Simulation summary

r²SCAN predicts that the magnesium gallium oxide Mg2Ga2O5 (space group C2/m) has a volume of 10 Å³/atom.
r2SCAN+U+rVV10 gives FeRhO2(SO4) (space group Pm) a volume of 11 Å³/atom.
r²SCAN predicts that Nb2SiO5 (space group C2/m) has a volume of 11 Å³/atom.
r²SCAN gives ScNi2Al2Si (space group P-62m) a volume of 14 Å³/atom.